Calculated properties

Q: What does r²SCAN give for tetragonal AuCdCuSiTe4 (space group No. 82)?
A: The r2SCAN electron-phonon coupling constant λ at a doping of 0.1 holes per atom is 0.51, the logarithmic average frequency of the Eliashberg function α²F(ω) from r2SCAN with 0.1 doped holes per atom is 6.9 meV, the r2SCAN superconducting transition temperature from anisotropic theory with 0.1 holes per atom is 0.9 K and the superconducting critical temperature Tc at a hole concentration of 0.1 per atom in r2SCAN is 0.8 K.

Task: estimate the r²SCAN result for chalcopyrite-type zinc germanium phosphide.
Answer: r2SCAN electron-phonon coupling constant λ at a doping of 0.1 holes per atom 0.32, logarithmic average frequency of the Eliashberg function α²F(ω) from r2SCAN with 0.1 doped holes per atom 19.3 meV, r2SCAN superconducting transition temperature from anisotropic theory with 0.1 holes per atom 0.2 K and superconducting critical temperature Tc at a hole concentration of 0.1 per atom in r2SCAN 0.2 K

Task: estimate the r²SCAN result for orthorhombic Ag2SeSnTe2 (space group No. 36).
Answer: r2SCAN electron-phonon coupling constant λ at a doping of 0.1 holes per atom 0.38, logarithmic average frequency of the Eliashberg function α²F(ω) from r2SCAN with 0.1 doped holes per atom 4.4 meV, r2SCAN superconducting transition temperature from anisotropic theory with 0.1 holes per atom 0.1 K and superconducting critical temperature Tc at a hole concentration of 0.1 per atom in r2SCAN 0.1 K

Task: estimate the r²SCAN result for cubic AlGa7P8 (space group No. 216).
Answer: r2SCAN electron-phonon coupling constant λ at a doping of 0.1 holes per atom 0.32, logarithmic average frequency of the Eliashberg function α²F(ω) from r2SCAN with 0.1 doped holes per atom 22.7 meV, r2SCAN superconducting transition temperature from anisotropic theory with 0.1 holes per atom 0.2 K and superconducting critical temperature Tc at a hole concentration of 0.1 per atom in r2SCAN 0.2 K

Q: What does r²SCAN give for tetragonal Cd3MgSe4 (space group No. 121)?
A: The r2SCAN electron-phonon coupling constant λ at a doping of 0.1 holes per atom is 0.27, the logarithmic average frequency of the Eliashberg function α²F(ω) from r2SCAN with 0.1 doped holes per atom is 7.6 meV, the r2SCAN superconducting transition temperature from anisotropic theory with 0.1 holes per atom is 0.0 K and the superconducting critical temperature Tc at a hole concentration of 0.1 per atom in r2SCAN is 0.0 K.

Q: What does r²SCAN give for tetragonal Ga4GeSb2Te (space group No. 121)?
A: The r2SCAN electron-phonon coupling constant λ at a doping of 0.1 holes per atom is 0.38, the logarithmic average frequency of the Eliashberg function α²F(ω) from r2SCAN with 0.1 doped holes per atom is 13.0 meV, the r2SCAN superconducting transition temperature from anisotropic theory with 0.1 holes per atom is 0.4 K and the superconducting critical temperature Tc at a hole concentration of 0.1 per atom in r2SCAN is 0.4 K.

Task: estimate the r²SCAN result for cubic PbPo (lead polonide) (space group No. 225).
Answer: r2SCAN electron-phonon coupling constant λ at a doping of 0.1 holes per atom 0.84, logarithmic average frequency of the Eliashberg function α²F(ω) from r2SCAN with 0.1 doped holes per atom 5.0 meV, r2SCAN superconducting transition temperature from anisotropic theory with 0.1 holes per atom 3.3 K and superconducting critical temperature Tc at a hole concentration of 0.1 per atom in r2SCAN 2.9 K

Task: estimate the r²SCAN result for tetradymite-type Bi2SeTe2 (space group No. 166).
Answer: r2SCAN electron-phonon coupling constant λ at a doping of 0.1 holes per atom 0.46, logarithmic average frequency of the Eliashberg function α²F(ω) from r2SCAN with 0.1 doped holes per atom 6.1 meV, r2SCAN superconducting transition temperature from anisotropic theory with 0.1 holes per atom 0.6 K and superconducting critical temperature Tc at a hole concentration of 0.1 per atom in r2SCAN 0.5 K

Q: What does r²SCAN give for Be2Sn2AsP3 (space group C2)?
A: The r2SCAN electron-phonon coupling constant λ at a doping of 0.1 holes per atom is 0.41, the logarithmic average frequency of the Eliashberg function α²F(ω) from r2SCAN with 0.1 doped holes per atom is 26.6 meV, the r2SCAN superconducting transition temperature from anisotropic theory with 0.1 holes per atom is 1.0 K and the superconducting critical temperature Tc at a hole concentration of 0.1 per atom in r2SCAN is 1.1 K.

Task: estimate the r²SCAN result for monoclinic Cu2GeS2Se2Zn (space group No. 5).
Answer: r2SCAN electron-phonon coupling constant λ at a doping of 0.1 holes per atom 0.26, logarithmic average frequency of the Eliashberg function α²F(ω) from r2SCAN with 0.1 doped holes per atom 14.4 meV, r2SCAN superconducting transition temperature from anisotropic theory with 0.1 holes per atom 0.0 K and superconducting critical temperature Tc at a hole concentration of 0.1 per atom in r2SCAN 0.0 K

Task: estimate the r²SCAN result for CdSiP2 (space group I-42d).
Answer: r2SCAN electron-phonon coupling constant λ at a doping of 0.1 holes per atom 0.48, logarithmic average frequency of the Eliashberg function α²F(ω) from r2SCAN with 0.1 doped holes per atom 18.6 meV, r2SCAN superconducting transition temperature from anisotropic theory with 0.1 holes per atom 2.0 K and superconducting critical temperature Tc at a hole concentration of 0.1 per atom in r2SCAN 1.7 K

Q: What does r²SCAN give for monoclinic SSn2Te (space group No. 11)?
A: The r2SCAN electron-phonon coupling constant λ at a doping of 0.1 holes per atom is 0.63, the logarithmic average frequency of the Eliashberg function α²F(ω) from r2SCAN with 0.1 doped holes per atom is 8.1 meV, the r2SCAN superconducting transition temperature from anisotropic theory with 0.1 holes per atom is 2.3 K and the superconducting critical temperature Tc at a hole concentration of 0.1 per atom in r2SCAN is 2.3 K.

Q: What does r²SCAN give for tetragonal GeIn2Te (space group No. 122)?
A: The r2SCAN electron-phonon coupling constant λ at a doping of 0.1 holes per atom is 0.50, the logarithmic average frequency of the Eliashberg function α²F(ω) from r2SCAN with 0.1 doped holes per atom is 8.1 meV, the r2SCAN superconducting transition temperature from anisotropic theory with 0.1 holes per atom is 0.9 K and the superconducting critical temperature Tc at a hole concentration of 0.1 per atom in r2SCAN is 0.9 K.

Q: What does r²SCAN give for BiCuS (space group Pnma)?
A: The r2SCAN electron-phonon coupling constant λ at a doping of 0.1 holes per atom is 0.85, the logarithmic average frequency of the Eliashberg function α²F(ω) from r2SCAN with 0.1 doped holes per atom is 3.7 meV, the r2SCAN superconducting transition temperature from anisotropic theory with 0.1 holes per atom is 2.3 K and the superconducting critical temperature Tc at a hole concentration of 0.1 per atom in r2SCAN is 2.0 K.

Q: What does r²SCAN give for monoclinic Al3GaN4 (space group No. 6)?
A: The r2SCAN electron-phonon coupling constant λ at a doping of 0.1 holes per atom is 0.31, the logarithmic average frequency of the Eliashberg function α²F(ω) from r2SCAN with 0.1 doped holes per atom is 35.4 meV, the r2SCAN superconducting transition temperature from anisotropic theory with 0.1 holes per atom is 0.2 K and the superconducting critical temperature Tc at a hole concentration of 0.1 per atom in r2SCAN is 0.2 K.

Q: What does r²SCAN give for Cu2CdSiTe2Se2 (space group Fmm2)?
A: The r2SCAN electron-phonon coupling constant λ at a doping of 0.1 holes per atom is 0.24, the logarithmic average frequency of the Eliashberg function α²F(ω) from r2SCAN with 0.1 doped holes per atom is 9.7 meV, the r2SCAN superconducting transition temperature from anisotropic theory with 0.1 holes per atom is 0.0 K and the superconducting critical temperature Tc at a hole concentration of 0.1 per atom in r2SCAN is 0.0 K.